Simulation summary

According to r2SCAN, S at the Σ19 (116)[1-10] symmetric tilt grain boundary in bcc Mo (most stable interstitial site, one solute atom per 0.61 nm²) (remark: this method missed its lab check) has a ΔE_seg (bulk Mo substitutional reference, negative = exothermic segregation) of -3.31 eV.

According to PBEsol, Ti at the Mo(110)/TaN(0001) coincidence interface with N-terminated WC-type TaN (1.05 nm² of interface per solute atom, surface cell ratio 15:14, relative rotation 0.4°, residual TaN strain 1.4% / -0.7%) (remark: not checked against measurements; an idealized interface, with no sites tried inside the TaN) has a segregation energy at the preferred site with respect to the substitutional position in bulk Mo (negative = exothermic) of -0.86 eV.

At the PBEsol level, phosphorus at the coincidence-lattice interface between the (001) faces of Mo and TiN (0.79 nm² of interface per solute atom, surface cell ratio 8:9, relative rotation 45°, residual TiN strain -0.7% / -0.7%) (remark: not checked against measurements; an idealized interface, with no sites tried inside the TiN) shows a segregation energy at the preferred site with respect to the substitutional position in bulk Mo (negative = exothermic) of -2.44 eV.